First-principles data

[RPBE ΔSCF on r2SCAN+rVV10 geometries] bare RuAl(110), Ru atom (bonded to 6 C, and to Al of the surface) of intact adsorbed (benzene)(1,3-cyclohexadiene)ruthenium, coverage 1.00 per nm² (remark: its lab check passed, but had no case like this; partly dissociated, with a bond stretched by over 18%; at best metastable, as a reacted form is lower; less sure for a transition metal in a compound): core-level Ru 3d5/2 binding-energy shift (relative to the substrate's own line) = 1.35 eV